Al2Pd (Fm-3m, cubic) (-1.5% equibiaxial strain in (110)) was studied in DFT-PBEsol, where its DOS within ~0.2 eV of EF equals 0.382 states/eV per atom, its mean Fermi velocity ⟨vF⟩ equals 10.54 10⁵ m/s, its strain energy per atom equals 3.673 meV atom⁻¹ and its mean in-plane stress σ∥ (positive = tensile) equals -2.596 GPa.

Within DFT-r2SCAN, Co2O6Sc (P-31m, trigonal) (in the unit cell of Co2BiO6) is found to have a DOS within ~0.2 eV of EF of 0.579 states/eV per atom, a spin polarisation of the electronic states near the Fermi level of -100 % and a max. atomic spin moment ms of 0.780 μB.

BaCaNbO6Ta (F-43m, cubic) ([001] axis strained uniaxially by +3%) was studied in AM05, where its DOS within ~0.2 eV of EF equals 0.261 states/eV per atom.

Within MVS, Br (I4/mmm) is found to have a DOS within ~0.2 eV of EF of 0.456 states/eV per atom and a mean Fermi velocity ⟨vF⟩ of 12.20 10⁵ m/s.